{"compound": "Ba4As2S", "space_group": "Fd-3m", "method": "GGA-PBEsol", "remark": "without LO-TO splitting", "maximum zone-center phonon frequency (no LO-TO splitting) [1/cm]": 167}
{"compound": "MgCdZn2S4", "space_group": "I-42m", "system": "+0.75% biaxial strain in the (001) plane", "method": "PET-OMAD-S (machine-learned potential)", "atomic volume [Å^3/atom]": 21.4}
{"compound": "CoFe", "space_group": "Cmme", "method": "r²SCAN", "magnetization M [μ_B/atom]": 2.27, "measured": "CoFe (phase not stated): saturation moment per atom = 2.4 μB (293 K)"}
{"compound": "BaMgBiF", "space_group": "P4/nmm", "method": "SOGGA", "formation enthalpy [eV/atom]": -1.87}
{"compound": "LaMnSbO6", "space_group": "P312", "method": "r2SCAN+rVV10", "shear sound speed (polycrystalline) [km s⁻¹]": 3.246, "Debye temperature from elastic constants [K]": 459.7}
{"compound": "BaScLiTe3", "space_group": "P21/m", "method": "r²SCAN", "formation enthalpy [eV/atom]": -1.62}
{"compound": "GeBiTe3", "space_group": "R-3", "system": "on the lattice of GeSbTe3", "method": "B1WC", "calculated direct band gap [eV]": 0.724}
{"compound": "MnZnGa4O8", "space_group": "F-43m", "system": "+1% biaxial strain in the (111) plane", "method": "r²SCAN", "atomic volume [Å^3/atom]": 10.7}